Simulation summary

[LAK on r2SCAN geometries] low-density amorphous InGaZnO4 (5.24 g/cm³), O atom (bonded to 1 In and 2 Ga; 2.59 Å from the defect) at interstitial H (charge -1; as H on metal; nearest metals In at 1.7 Å, Ga at 2.7 Å, Zn at 3.0 Å, Zn at 3.3 Å and Ga at 3.5 Å) (remark: such values missed their lab check; a learned potential made the glass; usually not the lowest form at this charge): ¹⁷O C_Q = 5.75 MHz